DFT results

With PBE0-D3(BJ)//ωB97X-D3(BJ), we obtain for dissociative ionization of gas-phase ZrCl4(OH2) by electron impact to give ZrCl3(OH2)⁺ + Cl + 2e⁻ (remark: not checked against measurements) a 0 K thermochemical limit for the reaction of 11.11 eV.
Calculations on the gas-phase dissociative electron attachment e⁻ + IrF2Cl → IrF2 + Cl⁻ with ωB97M-V//ωB97X-D3(BJ) (remark: not checked against measurements) yield a 0 K thermochemical limit for the reaction of -1.19 eV.
Calculations on the SO2F + F⁻ channel of DEA to gaseous SO2F2 with B2GP-PLYP-D3(BJ)//ωB97X-D3(BJ) (remark: not checked against measurements) yield a 0 K thermochemical limit for the reaction of 1.03 eV.
Calculations on the gas-phase dissociative electron attachment e⁻ + (SiH3)2O → SiH3 + SiH3O⁻ with CCSD(T)//ωB97X-D3(BJ) (remark: not checked against measurements) yield a 0 K thermochemical limit for the reaction of 2.27 eV.
Calculations on the reaction GeH2I2(g) + e⁻ → GeHI2⁻(g) + H(g) with r2SCAN-D4//ωB97X-D3(BJ) (remark: not checked against measurements) yield a 0 K thermochemical limit for the reaction of -0.04 eV.
With B2GP-PLYP-D3(BJ)//ωB97X-D3(BJ), we obtain for dissociative ionization of gas-phase HfF4(NH3) by electron impact to give HfF3(NH3)⁺ + F + 2e⁻ (remark: not checked against measurements) a 0 K thermochemical limit for the reaction of 12.87 eV.
Calculations on the reaction SeF2(g) + e⁻ → SeF⁻(g) + F(g) with r2SCAN-D4//ωB97X-D3(BJ) (remark: not checked against measurements) yield a 0 K thermochemical limit for the reaction of 1.40 eV.
Calculations on the gas-phase dissociative electron attachment e⁻ + Nb(NtBu)F → Nb(NtBu) + F⁻ with B2GP-PLYP-D3(BJ)//ωB97X-D3(BJ) (remark: not checked against measurements) yield a 0 K thermochemical limit for the reaction of 2.68 eV.
With PBE0-D3(BJ)//ωB97X-D3(BJ), we obtain for the gas-phase dissociative ionization e⁻ + PhCOOH → Ph + HOCO⁺ + 2 e⁻ (parent molecule: benzoic acid) a 0 K thermochemical limit for the reaction of 12.63 eV.
Calculations on neutral loss of OH on electron ionization of gaseous LaO(OH) (products: LaO⁺ + OH + 2 e⁻) with CCSD(T)//ωB97X-D3(BJ) (remark: not checked against measurements) yield a 0 K thermochemical limit for the reaction of 9.89 eV.
With PBE0-D3(BJ)//ωB97X-D3(BJ), we obtain for the B(SiCl3)Cl + Cl⁻ channel of DEA to gaseous B(SiCl3)Cl2 (remark: not checked against measurements) a 0 K thermochemical limit for the reaction of 1.50 eV.
Calculations on the gas-phase dissociative ionization e⁻ + SiEt2Cl2 → SiEtCl2 + C2H5⁺ + 2 e⁻ with CCSD(T)//ωB97X-D3(BJ) (remark: not checked against measurements) yield a 0 K thermochemical limit for the reaction of 11.94 eV.
Calculations on the dissociative (e,2e) reaction of gas-phase PbOF2 leading to neutral PbF2 and the O⁺ ion with r2SCAN-D4//ωB97X-D3(BJ) (remark: not checked against measurements) yield a 0 K thermochemical limit for the reaction of 14.40 eV.
Calculations on ion-pair production in the gas phase (e + TaCl(NH2) → TaCl⁺ + NH2⁻ + e) with r2SCAN-D4//ωB97X-D3(BJ) (remark: not checked against measurements; a ground state's spin is unsure) yield a 0 K thermochemical limit for the reaction of 11.42 eV.
Calculations on the gas-phase dissociative ionization e⁻ + GaCl2(NHtBu) → GaCl(NHtBu) + Cl⁺ + 2 e⁻ with r2SCAN-D4//ωB97X-D3(BJ) (remark: not checked against measurements) yield a 0 K thermochemical limit for the reaction of 17.29 eV.
With PBE0-D3(BJ)//ωB97X-D3(BJ), we obtain for the gas-phase dissociative electron attachment e⁻ + BMe2(OSiMe3) → BMe(OSiMe3) + CH3⁻ (remark: not checked against measurements) a 0 K thermochemical limit for the reaction of 4.27 eV.
With ωB97M-V//ωB97X-D3(BJ), we obtain for the reaction CF3CH2CHF2(g) + e⁻ → CHF2CHCF3⁻(g) + H(g) (parent molecule: 1,1,1,3,3-pentafluoropropane) (remark: not checked against measurements) a 0 K thermochemical limit for the reaction of 2.00 eV.
Calculations on the gas-phase dissociative electron attachment e⁻ + GeH3(OtBu) → GeH2(OtBu)⁻ + H with B2GP-PLYP-D3(BJ)//ωB97X-D3(BJ) (remark: not checked against measurements) yield a 0 K thermochemical limit for the reaction of 1.73 eV.
With r2SCAN-D4//ωB97X-D3(BJ), we obtain for the gas-phase dissociative electron attachment e⁻ + CF3SO3H → CF2SO2OH + F⁻ (parent molecule: trifluoromethanesulfonic acid) (remark: not checked against measurements) a 0 K thermochemical limit for the reaction of 1.80 eV.
With B2GP-PLYP-D3(BJ)//ωB97X-D3(BJ), we obtain for the gas-phase ion-pair formation e⁻ + AlH2(OtBu) → AlH(OtBu)⁺ (rearranged) + H⁻ + e⁻ (remark: not checked against measurements) a 0 K thermochemical limit for the reaction of 9.59 eV.
Calculations on the gas-phase dissociative ionization e⁻ + ZrCp2Cl → ZrCp2 + Cl⁺ + 2 e⁻ with B2GP-PLYP-D3(BJ)//ωB97X-D3(BJ) (remark: not checked against measurements) yield a 0 K thermochemical limit for the reaction of 18.21 eV.
Calculations on the gas-phase dissociative ionization e⁻ + TiF(OH)2 → Ti(OH)2 + F⁺ + 2 e⁻ with CCSD(T)//ωB97X-D3(BJ) (remark: not checked against measurements) yield a 0 K thermochemical limit for the reaction of 23.80 eV.
Calculations on neutral loss of C2H4 on electron ionization of gaseous TaCl5(C2H4) (products: TaCl5⁺ + C2H4 + 2 e⁻) with B2GP-PLYP-D3(BJ)//ωB97X-D3(BJ) (remark: not checked against measurements) yield a 0 K thermochemical limit for the reaction of 10.60 eV.
Calculations on the dissociative (e,2e) reaction of gas-phase AsOCl leading to neutral AsO and the Cl⁺ ion with CCSD(T)//ωB97X-D3(BJ) (remark: not checked against measurements) yield a 0 K thermochemical limit for the reaction of 16.28 eV.